Calculated properties

| compound | case | functional | remark | result |
|---|---|---|---|---|
| densified amorphous SiO2 | reaction Si-O + H2 → Si-H + H-O of one molecule with one Si-O bond, at one 1.63 Å bond picked as typical, with the attacked Si bonded to 4 O, and the leaving O to 2 Si at an angle of 131° to the bond | PBE0-D3(BJ) on r²SCAN+rVV10 geometries | barely checked against measurements; the glass is a bond-switching model; probably about 0.2 eV too low, to judge by coupled cluster on molecules; a higher saddle may lie on the way | ETS (vs. free gas + empty glass) 2.61 eV; E_act with respect to the molecule's most favorable state next to the bond 2.64 eV |
| glassy SiO_x at x = 1.75 (Si40O70 structural model) | reaction Si-O + H2 → Si-H + H-O of one molecule with one Si-O bond, at one 1.65 Å bond picked for a low transition state, with the attacked Si bonded to 3 O and 1 Si, and the leaving O to 2 Si at an angle of 135° to the bond | rev-vdW-DF2 on r²SCAN+rVV10 geometries | barely checked against measurements; the glass is a bond-switching model; probably about 0.2 eV too low, to judge by coupled cluster on molecules | ETS (vs. free gas + empty glass) 1.87 eV; E_act with respect to the molecule's most favorable state next to the bond 1.98 eV |
| H-free amorphous silicon oxycarbide with 9 at.% C (Si42C10O64 model) | reaction Si-O + H2S → Si-SH + H-O of one molecule with one Si-O bond, mean over 3 typical bonds | rev-vdW-DF2 on r²SCAN+rVV10 geometries | barely checked against measurements; the glass is a bond-switching model; probably about 0.2 eV too low, to judge by coupled cluster on molecules; at some sites a higher saddle may lie on the way | ETS (vs. free gas + empty glass) 2.37 eV; E_act with respect to the molecule's most favorable state next to the bond 2.83 eV |
| a-GeSe | reaction Ge-Se + H2O → Ge-OH + H-Se of one molecule with one Ge-Se bond, at one 2.47 Å bond picked as typical, with the attacked Ge bonded to 2 Se and 2 Ge, and the leaving Se to 3 Ge at angles of 111° and 116° to the bond | rev-vdW-DF2 on r²SCAN+rVV10 geometries | barely checked against measurements; a learned potential made the glass; probably about 0.2 eV too low, to judge by coupled cluster on molecules | ETS (vs. free gas + empty glass) 1.41 eV; E_act with respect to the molecule's most favorable state next to the bond 1.58 eV |
| hydroxylated rutile SnO2(110) with 4.7 terminal and 4.7 bridging OH groups per nm² | reaction O-H* + ZnEt2 → O-ZnEt* + C2H6 (first ligand exchange), 1.29 nm² cell | HSE06-D3(BJ)//r²SCAN+rVV10 | r2SCAN+rVV10 missed its lab check on barriers; sensitive to the slab's thickness; the path was followed in a higher electronic state | relative energy of the transition state (zero = separated reactants) -0.35 eV; reverse barrier from the adsorbed products 1.49 eV |
| a-TiO2 | reaction Ti-O + CH3OH → Ti-OCH3 + H-O of one molecule with one Ti-O bond, mean over 3 typical bonds | r²SCAN+rVV10 | barely checked against measurements; a learned potential made the glass; probably about 0.2 eV too low, to judge by coupled cluster on molecules; the search is unsure in glasses with a metal; at some sites the attacked bond doesn't fully break; at some sites a higher saddle may lie on the way | ETS (vs. free gas + empty glass) 3.60 eV |
| amorphous Ga2O3 | reaction Ga-O + H2 → Ga-H + H-O of one molecule with one Ga-O bond, mean over 3 typical bonds | rev-vdW-DF2 on r²SCAN+rVV10 geometries | barely checked against measurements; a learned potential made the glass; probably about 0.2 eV too low, to judge by coupled cluster on molecules; the search is unsure in glasses with a metal; reducing the cations instead may be far more favourable; at some sites the attacked bond doesn't fully break; at some sites a higher saddle may lie on the way | ETS (vs. free gas + empty glass) 2.22 eV |
| a-Hf2Si2O5N2 | reaction Hf-O + HCl → Hf-Cl + H-O of one molecule with one Hf-O bond, lowest found in a search over such bonds | r²SCAN+rVV10 | barely checked against measurements; a learned potential made the glass; probably about 0.2 eV too low, to judge by coupled cluster on molecules; the search is unsure in glasses with a metal; the molecule may have easier ways to react; the attacked bond doesn't fully break | ETS (vs. free gas + empty glass) 0.21 eV |
| a-HfSiO4 | reaction Si-O + H2S → Si-SH + H-O of one molecule with one Si-O bond, at one 1.63 Å bond picked for a low transition state, with the attacked Si bonded to 4 O, and the leaving O to 1 Si and 1 Hf at an angle of 121° to the bond | r²SCAN+rVV10 | barely checked against measurements; a learned potential made the glass; other bonds change too; probably about 0.2 eV too low, to judge by coupled cluster on molecules; the search is unsure in glasses with a metal; the highest of 2 saddles | ETS (vs. free gas + empty glass) 0.96 eV |
| a-Si4O5N2 | reaction Si-N + H2 → Si-H + H-N of one molecule with one Si-N bond, mean over 3 typical bonds | rev-vdW-DF2 on r²SCAN+rVV10 geometries | barely checked against measurements; a learned potential made the glass; probably about 0.2 eV too low, to judge by coupled cluster on molecules; at some sites the attacked bond doesn't fully break; at some sites a higher saddle may lie on the way | ETS (vs. free gas + empty glass) 2.60 eV; E_act with respect to the molecule's most favorable state next to the bond 2.63 eV |
| NH2/NH-terminated a-Si3N4 (4.3 NH2 nm⁻², 4.3 NH nm⁻²) | etch step (*N)3Si(NH2) + HF(g) + NH3(g) → (*N)3SiF + NH3(g) + NH3(g) (HF replacing NH2, with NH3 as the proton's relay), at the Si that starts bonded to N at 1.73, N at 1.73, N at 1.79 and N at 1.79 Å, whose 1.73 Å bond breaks, 1.16 nm² cell | r²SCAN+rVV10 | this method missed its lab check on barriers; its edge-sharing tetrahedra may be unusually reactive; one patch of a glass that a learned potential made; one site of one small amorphous model; the surface is metastable, as it has a lower form | transition state energy ETS referenced to the free reactants -0.41 eV; reverse barrier from the adsorbed products 1.33 eV |
| a-WO3 | reaction W-O + HCl → W-Cl + H-O of one molecule with one W-O bond, at one 1.93 Å bond picked as typical, with the attacked W bonded to 6 O, and the leaving O to 2 W at an angle of 109° to the bond | r²SCAN on r²SCAN+rVV10 geometries | barely checked against measurements; a learned potential made the glass; its cells are open ones, with large voids; probably about 0.2 eV too low, to judge by coupled cluster on molecules; the search is unsure in glasses with a metal; the attacked bond doesn't fully break | ETS (vs. free gas + empty glass) 0.81 eV; E_act with respect to the molecule's most favorable state next to the bond 1.04 eV |
| a-InGaZnO4 | reaction Zn-O + CH3OH → Zn-OCH3 + H-O of one molecule with one Zn-O bond, at one 1.97 Å bond picked for a low transition state, with the attacked Zn bonded to 4 O, and the leaving O to 2 Zn and 2 In at angles of 84°, 113° and 166° to the bond | r²SCAN on r²SCAN+rVV10 geometries | barely checked against measurements; a learned potential made the glass; other bonds change too; probably about 0.2 eV too low, to judge by coupled cluster on molecules; the search is unsure in glasses with a metal; the highest of 2 saddles; a higher saddle may lie on the way | ETS (vs. free gas + empty glass) 1.33 eV |
| F-covered bixbyite In2O3(111) with 3.4 F atoms per nm² | ligand transfer F* + GaCl3 → Cl* + GaFCl2, which hands Cl to a top In atom (originally bonded to 3 O and 3 F), 1.78 nm² cell | ωB97M-V//r²SCAN+rVV10 | r2SCAN+rVV10 missed its lab check on barriers; a higher saddle may lie on the way | apparent activation barrier relative to the separated reactants -0.89 eV; reverse barrier from the adsorbed products 1.49 eV |
| a-As2Se3 | reaction As-Se + H2 → As-H + H-Se of one molecule with one As-Se bond, at one 2.46 Å bond picked as typical, with the attacked As bonded to 3 Se, and the leaving Se to 1 Se and 1 As at an angle of 108° to the bond | r²SCAN+rVV10 | barely checked against measurements; a learned potential made the glass; other bonds change too; probably about 0.2 eV too low, to judge by coupled cluster on molecules | ETS (vs. free gas + empty glass) 1.86 eV; E_act with respect to the molecule's most favorable state next to the bond 1.32 eV |
| amorphous SiOCN with 11% H (modelled as Si40O40N18C10H14) | reaction Si-C + CH3OH → Si-OCH3 + H-C of one molecule with one Si-C bond, at one 1.98 Å bond picked for a low transition state and for a low product, with the attacked Si bonded to 2 O, 1 N and 1 C, and the leaving C to 2 H and 2 Si at angles of 97°, 109° and 140° to the bond | rev-vdW-DF2 on r²SCAN+rVV10 geometries | barely checked against measurements; the glass is a bond-switching model; probably about 0.2 eV too low, to judge by coupled cluster on molecules | ETS (vs. free gas + empty glass) 0.69 eV; E_act with respect to the molecule's most favorable state next to the bond 0.18 eV |
| organosilicate glass (SiCOH) with CH3/Si = 1/3 (Si30C10O55H30 model) | reaction Si-O + CH3OH → Si-OCH3 + H-O of one molecule with one Si-O bond, at one 1.6 Å bond picked as typical, with the attacked Si bonded to 4 O, and the leaving O to 2 Si at an angle of 147° to the bond | r²SCAN+rVV10 | barely checked against measurements; the glass is a bond-switching model; probably about 0.2 eV too low, to judge by coupled cluster on molecules; leaves out any barrier to the bond's final parting | ETS (vs. free gas + empty glass) 1.67 eV; E_act with respect to the molecule's most favorable state next to the bond 2.08 eV |
| 2×1-reconstructed Si0.5Ge0.5(100) surface, one Cl per dimer atom | etch step Cl(g) → Cl (on its neighbour Si), with none of the surface's bonds parted (the first reaction of Cl• near the Ge-Si back bond of (*Si)2(*SiCl)GeCl), near the site: one Si atom starts bonded to Si at 2.35, Ge at 2.38, Ge at 2.40, Ge at 2.40 Å, 1.22 nm² cell | HSE06-D3(BJ)//r²SCAN+rVV10 | this method missed its lab check on barriers; another bond may react more easily; its electronic state is in doubt; one random arrangement of the alloy; semilocal DFT tends to lower or remove radicals' barriers; the etchant has already bound at the start; the saddle may be that of another motion; without the halogen atom's spin-orbit coupling | apparent activation barrier relative to the separated reactants -1.31 eV |
| borophosphosilicate glass with a 3:2:14 molar ratio of boron to phosphorus to silicon (model composition Si28B6P4O75) | reaction B-O + H2S → B-SH + H-O of one molecule with one B-O bond, at one 1.38 Å bond picked as typical, with the attacked B bonded to 3 O, and the leaving O to 1 B and 1 P at an angle of 142° to the bond | PBE0-D3(BJ) on r²SCAN+rVV10 geometries | barely checked against measurements; the glass is a bond-switching model; probably about 0.2 eV too low, to judge by coupled cluster on molecules | ETS (vs. free gas + empty glass) 1.85 eV; E_act with respect to the molecule's most favorable state next to the bond 1.99 eV |
| a-Ta2O5 | reaction Ta-O + HCl → Ta-Cl + H-O of one molecule with one Ta-O bond, at one 1.89 Å bond picked for a low transition state, with the attacked Ta bonded to 5 O, and the leaving O to 2 Ta at an angle of 160° to the bond | rev-vdW-DF2 on r²SCAN+rVV10 geometries | barely checked against measurements; a learned potential made the glass; probably about 0.2 eV too low, to judge by coupled cluster on molecules; the search is unsure in glasses with a metal; the attacked bond doesn't fully break; a higher saddle may lie on the way | ETS (vs. free gas + empty glass) 0.46 eV; E_act with respect to the molecule's most favorable state next to the bond 0.27 eV |
| a-GeS2 | reaction S-S + H2 → S-H + H-S of one molecule with one S-S bond, lowest found in a search over such bonds | rev-vdW-DF2 on r²SCAN+rVV10 geometries | barely checked against measurements; a learned potential made the glass; probably about 0.2 eV too low, to judge by coupled cluster on molecules | ETS (vs. free gas + empty glass) 1.90 eV |
| amorphous TeO2 | reaction Te-O + H2O → Te-OH + H-O of one molecule with one Te-O bond, at one 2.11 Å bond picked for a low transition state, with the attacked Te bonded to 4 O, and the leaving O to 2 Te at an angle of 125° to the bond | r²SCAN+rVV10 | barely checked against measurements; a learned potential made the glass; other bonds change too; probably about 0.2 eV too low, to judge by coupled cluster on molecules | ETS (vs. free gas + empty glass) 0.06 eV; E_act with respect to the molecule's most favorable state next to the bond 0.60 eV |
| a-SiC:H with 42 at.% H (modeled as Si40C44H60) | reaction Si-C + HBr → Si-Br + H-C of one molecule with one Si-C bond, at one 1.88 Å bond picked as typical, with the attacked Si bonded to 4 C, and the leaving C to 2 H and 2 Si at angles of 107°, 108° and 111° to the bond | r²SCAN+rVV10 | barely checked against measurements; the glass is a bond-switching model; probably about 0.2 eV too low, to judge by coupled cluster on molecules; a higher saddle may lie on the way | ETS (vs. free gas + empty glass) 2.03 eV; E_act with respect to the molecule's most favorable state next to the bond 2.33 eV |
| hydroxylated m-ZrO2(-111) (2.3 terminal OH, 2.3 bridging OH and 2.3 H2O per nm²) | reaction O-H* + InMe3 → O-InMe2* + CH4 (first ligand exchange), 1.33 nm² cell | r²SCAN+rVV10 | this method missed its lab check on barriers | relative energy of the transition state (zero = separated reactants) -0.54 eV; reverse barrier from the adsorbed products 1.92 eV |